Bi₂GeO₅ (space group Cm) | r²SCAN shifted to the HSE06 gap + SOC | static index of refraction (electronic only): 2.15 | optical dielectric constant: 4.60 | refractive index at 589 nm: 2.24 | Δn(λ → ∞): 0.221 | birefringence Δn at 589 nm: 0.254 | Abbe no.: 15